[r2SCAN on HSE06 geometries] GaAs (gallium arsenide), magnesium-for-gallium substitution next to the hydrogen interstitial, charge -1, spin 1/2, about Cs symmetry, nucleus: As with 4 Ga at 2.44 to 2.46 Å, 5.73 Å from the atom with the most spin (remark: this charge is never the stable one; not fully relaxed): CQ(⁷⁵As) = -7.27 MHz, net unpaired spin inside the atomic Voronoi polyhedron = 0.062 electrons